| Formula | Space group | System | Method | Remark | Result |
|---|---|---|---|---|---|
| tetragonal ordered Sn0.5Ge0.5N | I-42d | - | TPSS | - | density of states within about 0.2 eV of the Fermi energy 0.063 states/eV per atom |
| tetragonal Co3InAl2 | P4/mmm | - | PBEsol | - | lowest zone-center optical phonon frequency (negative if imaginary) 121.4 cm^-1 |
| monoclinic In4As2NP | Cm | pressure: 2 GPa | PET-MAD-S 1.6 (machine-learned potential) | - | atomic volume 23.4 Å3/atom |
| cubic LaAgCu4 | F-43m | - | HSE06 | without LO-TO splitting | highest optical phonon frequency at Γ 223 cm^-1 |